| Formula | System | Theory | Remark | Log10 of the rate constant of crossing the barrier in s⁻¹ (from the adsorbed state, 300 °C) | Log10 of the rate constant of crossing the barrier in s⁻¹ (from the adsorbed state, 400 °C) |
|---|---|---|---|---|---|
| SiO₂(101) surface (α-cristobalite) bearing 4.9 OH/nm² as single silanols | reaction O-Fe(C5H5)* + H2S → O-Fe(SH)* + CpH (co-reactant's ligand exchange; following O-H* + FeCp2 → O-Fe(C5H5)* + CpH; the grafted Fe is bonded to one O and one OH of the surface), 1.63 nm² cell | transition-state theory on ωB97M-V//r²SCAN+rVV10 | r2SCAN+rVV10 missed its lab check on barriers | 6.1 | 7.1 |